First-principles data

r2SCAN+SOC gives monoclinic TlBrCl<sub>4</sub> (space group C2/c) a valence spin splitting of 0.00 meV, a valence spin splitting coefficient α of 0.00 eV Å, a conduction spin splitting of 0.00 meV and a conduction spin splitting coefficient α of 0.00 eV Å.

r2SCAN+SOC gives trigonal AlSiO<sub>3</sub> (space group P-31m) a valence spin splitting of 0.00 meV, a valence spin splitting coefficient α of 0.00 eV Å, a conduction spin splitting of 0.00 meV and a conduction spin splitting coefficient α of 0.00 eV Å.

r2SCAN+SOC predicts that Y3Ge6N11 (space group P4bm) has a valence spin splitting of 0.00 meV and a conduction spin splitting of 0.00 meV.

r2SCAN+SOC gives La2PtO2 (space group I4/mmm) a valence spin splitting of 0.00 meV, a valence spin splitting coefficient α of 0.00 eV Å, a conduction spin splitting of 0.00 meV and a conduction spin splitting coefficient α of 0.00 eV Å.

r2SCAN+SOC gives orthorhombic InBF<sub>4</sub> (space group Pnma) a valence spin splitting of 0.00 meV, a valence spin splitting coefficient α of 0.00 eV Å, a conduction spin splitting of 0.00 meV and a conduction spin splitting coefficient α of 0.00 eV Å.

r2SCAN+SOC predicts that rhombohedral BiAgLi<sub>2</sub>F<sub>6</sub> (space group R3) has a valence spin splitting of 42 meV, a valence spin splitting coefficient α of 0.14 eV Å, a conduction spin splitting of 37 meV and a conduction spin splitting coefficient α of 0.25 eV Å.

r2SCAN+SOC predicts that phase II PCl<sub>5</sub> has a valence spin splitting of 0.00 meV, a valence spin splitting coefficient α of 0.00 eV Å, a conduction spin splitting of 0.00 meV and a conduction spin splitting coefficient α of 0.00 eV Å.

r2SCAN+SOC predicts that cubic TaNaF<sub>6</sub> (space group Fm-3m) has a valence spin splitting of 0.00 meV, a valence spin splitting coefficient α of 0.00 eV Å, a conduction split off energy of 0.49 eV, a conduction spin splitting of 0.00 meV and a conduction spin splitting coefficient α of 0.00 eV Å.

r2SCAN+SOC predicts that La2YbS4 (space group I-42d) has a valence spin splitting of 0.00 meV and a conduction spin splitting of 0.00 meV.

r2SCAN+SOC predicts that rhombohedral C60 polymer (C) has a valence spin splitting of 0.00 meV, a valence spin splitting coefficient α of 0.00 eV Å, a conduction spin splitting of 0.00 meV and a conduction spin splitting coefficient α of 0.00 eV Å.

r2SCAN+SOC predicts that beta-Rb<sub>2</sub>C<sub>2</sub>O<sub>4</sub> has a valence spin splitting of 0.00 meV, a valence spin splitting coefficient α of 0.00 eV Å, a conduction spin splitting of 0.00 meV and a conduction spin splitting coefficient α of 0.00 eV Å.

r2SCAN+SOC gives monoclinic Li<sub>2</sub>Cr<sub>2</sub>O<sub>7</sub>·2H<sub>2</sub>O (space group C2/c) a valence spin splitting of 0.00 meV, a valence spin splitting coefficient α of 0.00 eV Å, a conduction spin splitting of 0.00 meV and a conduction spin splitting coefficient α of 0.00 eV Å.